r²SCAN+rVV10 gives an unsupported 6-cation-layer ZrO2 (001) slab cleaved from the monoclinic P21/c phase (2×1 supercell, non-passivated, 2 Y_Zr and 1 V_O in each 54 Å² cell, dopants placed in the outermost cation layer) (remark: this method missed its lab check; the doped film is only metastable with the dopants in the middle) a segregation energy of Y dopants from mid-film sites (negative if energetically favourable) of -0.553 eV per Y.